First-principles data

Task: estimate the r2SCAN+D3(BJ) result for the (11-20) surface of wurtzite MgSe (P63mc) (10.5 Å film) (remark: doubtful: it includes the strain energy of another functional's geometry).
Answer: specific surface energy 0.6 J/m²

Q: What does PBE give for a (110)-oriented surface of IrPt3 (P4/mmm, #123) (5.9 Å film)?
A: The specific surface energy is 2.0 J/m².

Q: What does PBE+D4 give for a (11-20)-oriented surface of wurtzite BP (8.0 Å film)?
A: The specific surface energy is 2.1 J/m².

Task: estimate the SevenNet-l3i5 (machine-learned potential) result for a (111)-oriented surface of CaF2-type CoSi2 (9.3 Å film).
Answer: specific surface energy 1.4 J/m²

Q: What does PET-OMAD-S (machine-learned potential) give for a (10-10)-oriented surface of delafossite CuInO2 (3.9 Å film)?
A: The specific surface energy is 1.3 J/m².

Q: What does PBE give for a (11-20)-oriented surface of PTaC2 (R3m, #160) (12.1 Å film) (remark: doubtful: it includes the strain energy of another functional's geometry)?
A: The specific surface energy is 0.8 J/m².

Task: estimate the r2SCAN result for the (11-20) surface of HfZr2S6 (P-3m1) (9.4 Å film).
Answer: specific surface energy -0.2 J/m²

Q: What does PW91 give for a (001)-oriented surface of CdO (Fm-3m, #225) (7.0 Å film) (remark: doubtful: it includes the strain energy of another functional's geometry)?
A: The specific surface energy is 0.6 J/m².
When CdO (Fm-3m) is measured, the mean surface energy is 0.5 J/m² (rough surface enthalpy from heat of dissolution of powder, heat of solution calorimetry).

Task: estimate the r2SCAN result for the (100) surface of CoNi2Si6 (I4/mmm) (5.7 Å film) (remark: doubtful: it includes the strain energy of another functional's geometry).
Answer: specific surface energy 1.7 J/m²

Task: estimate the MACE-MPA-0 (machine-learned potential) result for the (010) surface of In2AlPAs2 (Imm2) (12.5 Å film).
Answer: specific surface energy 0.5 J/m²

Task: estimate the PET-OMat-S (machine-learned potential) result for a (100)-oriented surface of GeHfO4 (Cmmm, #65) (9.8 Å film).
Answer: specific surface energy 0.9 J/m²

Task: estimate the PBEsol result for the (100) surface of RuB2 (Pmmn) (4.3 Å film).
Answer: specific surface energy 3.1 J/m²

Task: estimate the PBE result for a (010)-oriented surface of ordered Mg0.25Cd0.5Zn0.25Te (Cm, #8) (11.5 Å film).
Answer: specific surface energy 0.2 J/m²

Task: estimate the PBEsol result for a (11-20)-oriented surface of ordered InAs0.8Sb0.2 (R3m, #160) (4.4 Å film).
Answer: specific surface energy 0.4 J/m²

Q: What does Stillinger-Weber (force field) give for a (110)-oriented surface of CdTe (11.5 Å film) (remark: doubtful: this method may have relaxed the cell to another structure than the given one)?
A: The specific surface energy is 0.6 J/m².

Q: What does r2SCAN give for the (100) surface of TiGeSi (Fdd2) (4.9 Å film) (remark: doubtful: it includes the strain energy of another functional's geometry)?
A: The specific surface energy is 1.2 J/m².

Q: What does optB88-vdW give for the (111) surface of L12 TiPt3 (Pm-3m) (11.3 Å film) (remark: doubtful: it includes the strain energy of another functional's geometry)?
A: The specific surface energy is 2.0 J/m².

Q: What does optB88-vdW give for a (10-10)-oriented surface of δ′-NbN (5.2 Å film) (remark: doubtful: it includes the strain energy of another functional's geometry)?
A: The specific surface energy is 2.5 J/m².

Q: What does r2SCAN give for the (10-10) surface of 6H-ZnS (P63mc) (11.1 Å film)?
A: The specific surface energy is 0.9 J/m².

Task: estimate the PBE result for a (11-20)-oriented surface of Al3PAs2 (P3m1, #156) (8.0 Å film).
Answer: specific surface energy 0.7 J/m²

Q: What does MACE-MPA-0 (machine-learned potential) give for the (001) surface of Nb2MnSi6 (C222) (6.5 Å film)?
A: The specific surface energy is 1.9 J/m².

Q: What does RPBE give for the (100) surface of Mg5ZnO6 (C2/m) (19.0 Å film) (remark: doubtful: it includes the strain energy of another functional's geometry)?
A: The specific surface energy is 0.7 J/m².

Q: What does LDA give for the (110) surface of ZrGeTe4 (Cmc21) (3.8 Å film) (remark: doubtful: it includes the strain energy of another functional's geometry)?
A: The specific surface energy is 0.5 J/m².

Q: What does EAM (force field) give for a (100)-oriented surface of Cu3Al (Pmmn, #59) (4.2 Å film)?
A: The specific surface energy is 1.2 J/m².

Q: What does rigid-ion Morse (force field) give for a (010)-oriented surface of ordered Ge0.5Si0.5O2 (Cmmm, #65) (6.1 Å film)?
A: The specific surface energy is 1.7 J/m².

Q: What does SevenNet-0 (machine-learned potential) give for a (100)-oriented surface of ZrO2 (Pca2_1, #29) (10.5 Å film)?
A: The specific surface energy is 1.0 J/m².
In experiments on ZrO2 (amorphous), the mean surface energy is 0.7 J/m² (surface enthalpy, derived from calorimetric data).

Q: What does PBE give for a (110)-oriented surface of ordered Sc0.5Ga0.25Al0.25N (P4/mmm, #123) (8.7 Å film) (remark: doubtful: it includes the strain energy of another functional's geometry)?
A: The specific surface energy is 0.8 J/m².

Task: estimate the SevenNet-l3i5 (machine-learned potential) result for a (11-20)-oriented surface of NbWMo (P3m1, #156) (11.2 Å film).
Answer: specific surface energy 2.5 J/m²

Task: estimate the PBEsol result for a (001)-oriented surface of IrPtSi2 (P2_1/m, #11) (12.1 Å film).
Answer: specific surface energy 2.2 J/m²

Task: estimate the PBE result for a (0001)-oriented surface of beta-Sn3N4 (6.9 Å film) (remark: doubtful: it includes the strain energy of another functional's geometry).
Answer: specific surface energy 1.3 J/m²

Q: What does vdW-DF-C09 give for the (010) surface of Bi4PO4Cl (C2/m) (5.7 Å film) (remark: doubtful: it includes the strain energy of another functional's geometry)?
A: The specific surface energy is 0.9 J/m².

Q: What does LDA give for the (10-11) surface of NiAl4 (R-3m) (9.8 Å film) (remark: doubtful: it includes the strain energy of another functional's geometry)?
A: The specific surface energy is 1.2 J/m².